compound	case	theory	remark	result
amorphous InGaZnO4 of low density (5.53 g/cm³)	Zn atom (with a share of the trapped electrons; neighbours O at 1.97, 2.06 and 2.09 Å; nearest metal In at 2.58 Å; 2.43 Å from the defect) at interstitial H (charge -1; as a hydroxyl; nearest metals Zn at 2.4 Å, Zn at 2.5 Å, Zn at 2.7 Å, In at 3.2 Å and Ga at 3.3 Å)	HSE06 on r2SCAN geometries	such values missed their lab check; a learned potential made the glass; it may ionize in a larger cell; metals trap two of the electrons, and in HSE06 such forms are almost never as stable as charge +1; includes a lasting rearrangement of the glass	⁶⁷Zn quadrupolar coupling constant C_Q 20.5 MHz; electric-field-gradient (EFG) asymmetry η 0.56
amorphous In-Ga-Zn-O (In:Ga:Zn = 5:1:6)	Zn atom (bonded to 4 O; 2.55 Å from the defect) at an O vacancy holding two H (charge +2; as one H on metal and a hydroxyl; the missing O was bonded to 2 In and 1 Ga; nearest metals Ga at 1.7 Å, In at 2.1 Å, Zn at 3.2 Å, In at 3.3 Å and Zn at 3.4 Å)	HSE06 on r2SCAN geometries	such values missed their lab check; a learned potential made the glass	⁶⁷Zn quadrupolar coupling constant C_Q 12.2 MHz
amorphous In-Ga-Zn-O (In:Ga:Zn = 3:1:2)	Zn atom (bonded to 4 O at 1.94 to 2.10 Å), sample 4, generated by quenching, no defect introduced	LAK on r2SCAN geometries	such values missed their lab check; a learned potential made the glass	⁶⁷Zn quadrupolar coupling constant C_Q 16.4 MHz
amorphous In-Ga-Zn oxide (In:Ga:Zn = 1:1:2)	Zn atom (bonded to 4 O; 3.46 Å from the defect) at an O vacancy (charge +2; the missing O was bonded to 2 Ga and 1 Zn; nearest metals Ga at 2.1 Å, Zn at 2.4 Å, Zn at 3.1 Å, Ga at 3.2 Å and Zn at 3.5 Å)	HSE06 on r2SCAN geometries	such values missed their lab check; a learned potential made the glass	⁶⁷Zn quadrupolar coupling constant C_Q 21.3 MHz